Computed values

| Crystal | Case | Functional | Result |
|---|---|---|---|
| the product complex of the gas-phase protolysis InCp + CH3SH → In(CH3S) + CpH | singlet | ωB97X-D3(BJ) | entropy at 298 K and 1 bar relative to the separated reactants -122.2 J/(mol K); total Hirshfeld charge on the first reactant's atoms 0.23 e |
| complex of MoBr3I with AlBrI2 formed when MoBr4 and AlI3 exchange ligands in the gas phase | triplet electronic state | ωB97X-D3(BJ) | entropy at 298 K and 1 bar relative to the separated reactants -170.2 J/(mol K); Br-Al distance (additional bond between the two reactants) 2.43 Å; Br-Al Mayer bond order (additional bond between the two reactants) 0.61; total Hirshfeld charge on the first reactant's atoms 0.07 e; net spin population on the first reactant's atoms 1.92 |
| complex of SnH2 with AlH2Cl formed when SnHCl and AlH3 exchange ligands in the gas phase | singlet state | ωB97X-D3(BJ) | entropy at 298 K and 1 bar relative to the separated reactants -147.9 J/(mol K); Sn-Al distance (additional bond between the two reactants) 2.80 Å; Sn-Al Mayer bond order (additional bond between the two reactants) 0.42; Sn-H distance (additional bond between the two reactants) 1.95 Å; Sn-H Mayer bond order (additional bond between the two reactants) 0.44; total Hirshfeld charge on the first reactant's atoms -0.05 e |
| reactant-side complex (gas-phase protolysis, TaCl2F3 + HCl → TaCl3F2 + HF) | singlet state | ωB97X-D3(BJ) | entropy at 298 K and 1 bar relative to the separated reactants -126.4 J/(mol K); total Hirshfeld charge on the first reactant's atoms -0.22 e |